Computed values

Sr2Ni5Ge4 in C2/m, #12
functional: DFT (r2SCAN)
450 nm reflectance: 37 %
550 nm reflectance: 50 %
633 nm reflectance: 53 %
650 nm reflectance: 54 %

Cu4Zn8In in I4/mmm
functional: DFT (r2SCAN)
real relative permittivity (n² − k²) at 633 nm: -30
imaginary relative permittivity (2nk) at 633 nm: 23

Y2RuPt3Ge4 in P-4m2
functional: DFT (r2SCAN)
D(E_F) with spin-orbit interaction: 0.34 per eV per atom

β-SbO2
functional: DFT (r2SCAN)
ΔE_f: -1.5 eV atom⁻¹
expt.: Sb2O4 (phase not stated): formation enthalpy = -907.5 kJ/mol (298 K)

Ag2Zn in I4/mmm, #139
functional: DFT (r2SCAN)
perceptual lightness L*: 97
colour parameter a*: -7
CIELAB yellow-blue coordinate b*: 20
CIELAB chroma: 22

Ca3Pd2Sb2 in Pbcm, #57
functional: DFT (r2SCAN)
Ca 3d PDOS at E_F (states/eV/Ca atom): 0.15
Pd 4d PDOS at E_F (states/eV/Pd atom): 0.11
Sb 5s PDOS at E_F (states/eV/Sb atom): 0.008
Sb 5p PDOS at E_F (states/eV/Sb atom): 0.15

Rb2Mn(HPO4)(H2PO4)F2 in P21, #4
functional: r2SCAN+U
Curie transition temperature: 5.2 K
magnetic transition temperature from mean-field theory (MFT): 12 K
paramagnetic Curie–Weiss temperature: 12 K
spin wave (SW) bandwidth W_SW: 3.2 meV

ScIr2PdB in P4/mmm, #123
functional: DFT (r2SCAN)
average Bader charge of Sc: 1.74 e
average Bader charge of Ir: -0.75 e
average Bader charge of Pd: -0.33 e
average Bader charge of B: 0.08 e

LaNi2Ga3 in Cmcm, #63
functional: DFT (r2SCAN)
number of electrons in occupied 4s states per Ga atom: 1.1
E_F-referenced center of mass of the occupied Ga 4s partial DOS: -7.05 eV
number of electrons in occupied 4p states per Ga atom: 2.2
E_F-referenced center of mass of the occupied Ga 4p partial DOS: -3.42 eV

SrCuZnAl in R3m, #160
functional: DFT (r2SCAN)
450 nm reflectance: 44 %
550 nm reflectance: 51 %
633 nm reflectance: 57 %
650 nm reflectance: 60 %

NiMn3Cr8S16 in R3m, #160
functional: DFT (r2SCAN)
average Bader charge of Ni: 0.83 e
average Bader charge of Mn: 1.25 e
average Bader charge of Cr: 1.42 e
average Bader charge of S: -1.00 e

alpha-Pb3V2O8
functional: DFT (r2SCAN)
electron DOS effective mass: 3.6 m_0
N_c at 300 K: 1.7e+20 per cm³
splitting between the lowest and second-lowest conduction bands: 0.10 eV
effective mass (holes): 1.5 m_0
effective hole mass for density of states calculations: 1.5 m_0
N_V (300 K): 4.6e+19 per cm³

Ba2InAl7 in P-4m2
functional: DFT (r2SCAN)
450 nm reflectance: 65 %
550 nm reflectance: 61 %
633 nm reflectance: 60 %
650 nm reflectance: 60 %

KSr2GaO4 in Cmcm, #63
functional: r2SCAN with spin–orbit coupling
energy separation of the spin-split valence bands: 0.00 meV
valence-band spin-splitting coefficient α: 0.00 eV Å
conduction-band spin splitting: 0.00 meV
conduction band spin splitting parameter α_c: 0.00 eV Å

C16H17ClO6 in C2, #5
functional: r2SCAN with spin–orbit coupling
energy separation of the spin-split valence bands: 0.00 meV
conduction-band spin splitting: 0.00 meV

Ba2HfS4 in Pnma
functional: r2SCAN+rVV10
electric field gradient (EFG) V_zz at hafnium nuclei: -11.8 ×10²¹ V/m²
Hf-site field-gradient asymmetry parameter: 0.04
absolute value of the nuclear quadrupole coupling constant of hafnium: 958 MHz
max. NQR freq. (Hf): 205 MHz